First-principles data

Measurements on SiO2 (amorphous) find an electron affinity of 0.9 eV (300 K, approximate). r2SCAN meta-GGA predicts that the (100) face of silica (SiO2) in C2/c (SiO termination above O, from the bulk band edges) has an electron affinity (EA) of 3.60 eV.
r2SCAN meta-GGA predicts that the (100) face of umangite (Cu3Se2) (a half-occupied layer of Cu termination above Cu and Se) has an outward displacement of the outermost Cu atoms relative to the slab centre of -1.38 Å.
r2SCAN+rVV10 with HSE06 band edges gives S vacancy in C14H12Ag2N8S2 in Aea2 (in equilibrium with the phases into which the crystal would decompose) a defect formation energy at the valence band maximum (q = 0) of 0.81 eV.
Experimentally, BaTiO3 (P4mm) has an electron affinity of 3.82 eV. HSE06 hybrid DFT gives the (11-20) face of rhombohedral barium titanate (a half-occupied layer of O termination above BaTiO, from the bulk band edges) an electron affinity (EA) of 2.97 eV.